## pristine (-111) facet of m-ZrO2, surface Zr atom (bonded to 6 O, and to N of the adsorbate; 0.8 Å below the adsorbate-free surface's top heavy atom; one of 2 alike) beside intact adsorbed Zr(NMe2)4, adsorbate coverage of 0.75 per nm²
r2SCAN ΔSCF on r2SCAN+rVV10 geometries results
remark: its lab check passed, but had no case like this; at best metastable, as a reacted form is lower; less sure for a transition metal in a compound
core-level Zr 3d5/2 binding-energy shift (relative to the substrate's own line): -0.27 eV
initial-state part of the Zr 3d5/2 shift (relative to the substrate's own line): -0.24 eV
final-state (screening) part of the Zr 3d5/2 shift (relative to the substrate's own line): -0.03 eV